With rev-vdW-DF2, we obtain for PH3 adsorbed on Ir(111) (remark: some starts fell apart, so it may be short-lived) a shortest bond from adsorbate P to surface Ir of 2.25 Å and a P-H bond length within the adsorbate of 1.42 Å.